We ran GGA-PBEsol on Ge1 Ir2 Si1 Zr1 (I4mm) (-4.5% [001] uniaxial strain) and found that its electronic DOS in a window of about ±0.4 eV centered on the Fermi energy is 0.380 states/eV per atom, its energy difference ΔE with respect to the unstrained lattice is 30.63 meV/atom and its σ_uniaxial (tensile > 0) is -13.72 GPa.
We ran r²SCAN on Ca2 Lu1 P3 Pt7 (I-4m2) and found that its electronic DOS in a window of about ±0.4 eV centered on the Fermi energy is 0.294 states/eV per atom.
When Pt2 S10 Sn1 V2 (Cm) (at the lattice parameters of V2SnPt2Se10) is calculated with rVV10, the electronic DOS in a window of about ±0.4 eV centered on the Fermi energy is 0.470 states/eV per atom, the near-E_F spin polarization is 58.98 % and the largest local magnetic moment (spin contribution) is 1.243 μB.
We ran r²SCAN on In2 Pt3 (P63/mmc) ([0001]–[11-20] shear strain: +1.8%) and found that its electronic DOS in a window of about ±0.4 eV centered on the Fermi energy is 0.209 states/eV per atom, its energy difference ΔE with respect to the unstrained lattice is 0.821 meV/atom and its shear stress σ_s is 0.777 GPa.
We ran optB88-vdW on Ge1 Hf1 Ru1 (Pnma) (ε_biax = -0.5% in the (100) plane) and found that its electronic DOS in a window of about ±0.4 eV centered on the Fermi energy is 0.445 states/eV per atom.
We ran HSE12 on K2 Li1 S6 Yb3 (C2/m) (remark: doubtful: a missing or small moment may come from starting with too little spin, or none) and found that its electronic DOS in a window of about ±0.4 eV centered on the Fermi energy is 0.482 states/eV per atom.
When Cu2HgSiSeTe3 (Cc) is calculated with r²SCAN-L, the electronic DOS in a window of about ±0.4 eV centered on the Fermi energy is 0.321 states/eV per atom.
We ran optB88-vdW on Zr4In2AlGa (Cmmm) (+1% biaxial strain in the (001) plane) and found that its electronic DOS in a window of about ±0.4 eV centered on the Fermi energy is 0.695 states/eV per atom.
When Cr1 Ir5 Sc6 (Immm) (at 3 gigapascals) is calculated with MVS, the electronic DOS in a window of about ±0.4 eV centered on the Fermi energy is 0.219 states/eV per atom, the near-E_F spin polarization is 21.98 % and the largest local magnetic moment (spin contribution) is 3.633 μB.
We ran GGA-PBEsol on NaCa3Ta4N8 (R-3m) (-1.5% uniaxial strain along [11-20]) and found that its electronic DOS in a window of about ±0.4 eV centered on the Fermi energy is 0.276 states/eV per atom, its energy difference ΔE with respect to the unstrained lattice is 3.371 meV/atom and its σ_uniaxial (tensile > 0) is -6.029 GPa.
When CdHgSe2 (Imma) is calculated with GGA-PBEsol, the electronic DOS in a window of about ±0.4 eV centered on the Fermi energy is 0.259 states/eV per atom and the ΔE relative to the P4/mmm configuration is 2.796 meV/atom.
When Ag1 As1 N1 P1 (C2) is calculated with GGA-PBEsol, the electronic DOS in a window of about ±0.4 eV centered on the Fermi energy is 0.067 states/eV per atom.
When B6 Cr1 Ta4 V1 (P2/m) is calculated with optB86b-vdW, the electronic DOS in a window of about ±0.4 eV centered on the Fermi energy is 0.309 states/eV per atom.
When Si8 Ti5 Zr3 (Pm) is calculated with LDA, the electronic DOS in a window of about ±0.4 eV centered on the Fermi energy is 0.398 states/eV per atom.
When La2 Ni1 Pd1 Pt8 (P6/mmm) (ε_biax = +1% in the (10-10) plane) is calculated with r²SCAN, the electronic DOS in a window of about ±0.4 eV centered on the Fermi energy is 0.690 states/eV per atom, the energy difference ΔE with respect to the unstrained lattice is 3.377 meV/atom and the average in-plane stress (σ_xx + σ_yy)/2 (tensile > 0) is 2.824 GPa.
When Nb2MnSe4 (C2/m) (spins alternating (001) planes) is calculated with r²SCAN, the electronic DOS in a window of about ±0.4 eV centered on the Fermi energy is 0.331 states/eV per atom and the largest local magnetic moment (spin contribution) is 4.119 μB.